Mg2Y2LuIn (P-3m1), +1.5% biaxial strain in the (0001) plane, other dimensions held by HSE06 => lowest ω_opt(Γ) (< 0 if imaginary) 75.89 cm-1
tetragonal B2PAs (No. 115), P = 16 GPa by SOGGA11 => lowest ω_opt(Γ) (< 0 if imaginary) 228.9 cm-1